Simulation summary

Compound & Space group & Functional & Enthalpy of formation [eV per atom] \\
\hline
CaNb$_{2}$O$_{8}$Ti & I$\bar{4}$m2 & HSE06 & -2.77 \\